At the r²SCAN level, the (100) surface plane of O₃₂Sb₂Sn₂₃Sr₇ (space group P1) shows a surface formation energy of 0.4 J/m^2.

At the r²SCAN level, the (10-11) surface plane of Ni₃GaSb (nickel gallium antimonide) (space group P-6m2) (no spin) shows a surface formation energy of 1.6 J/m^2.

According to r²SCAN, the (11-20) surface plane of BeMoN₂ (beryllium molybdenum nitride) (space group R3m) has a surface formation energy of 3.0 J/m^2.

According to r2SCAN+rVV10, the (001) surface of ThSi (space group Pnma) has a surface formation energy of 1.4 J/m^2.

According to r²SCAN, the (110) surface of BiNbO4 (space group C2/c) has a surface formation energy of 0.5 J/m^2.

At the r²SCAN level, the (20-21) surface plane of Na-Pd compound NaPd₅ (space group P6/mmm) shows a surface formation energy of 1.3 J/m^2.

According to r²SCAN, the (101) surface plane of O₆S₇Th₂Y₂Zn₆ (space group P-4m2) has a surface formation energy of 0.8 J/m^2.

At the r2SCAN+rVV10 level, the (331) surface plane of Ca-Pt-Bi compound CaPtBi (space group F-43m) shows a surface formation energy of 0.9 J/m^2.

At the r2SCAN+D4 level, the (001) surface plane of S₂SeTa₅ (space group P4/nmm) shows a surface formation energy of 0.2 J/m^2.

According to r2SCAN+rVV10, the (023) surface plane of V₃O₅ (vanadium oxide) (space group Cmcm) has a surface formation energy of 1.1 J/m^2.

At the r²SCAN level, the (001) surface plane of SnSi₉ (tin silicide) (space group I-4) shows a surface formation energy of 1.4 J/m^2.

At the r2SCAN+U+rVV10 level, the (311) surface of Fe2O(NO3)4 (space group Fdd2) (remark: may be polar) shows a surface formation energy of 0.3 J/m^2.

At the r²SCAN level, the (110) surface of KSrSiTe3 (space group Cmcm) shows a surface formation energy of 0.3 J/m^2.

According to r²SCAN, the (114) surface plane of Zr-Al compound Zr₃Al (space group I4/mmm) has a surface formation energy of 1.8 J/m^2.

According to r²SCAN, the (0001) surface plane of Sc-W-Re compound Sc₃WRe₅ (space group P6₃/mcm) has a surface formation energy of 2.7 J/m^2.

At the r²SCAN level, the (130) surface plane of MgHf₂N₃ (magnesium hafnium nitride) (space group Immm) shows a surface formation energy of 1.5 J/m^2.